Compound & Symmetry & Method & Remark & Mixing enthalpy with respect to P3m1 MgZnTe2 and P3m1 MgZnSe2 [meV per atom] \\
\hline
Mg3Zn3Te5Se & #157 & revTPSS & doubtful: it includes the strain energy of another functional's geometry & 23.93 \\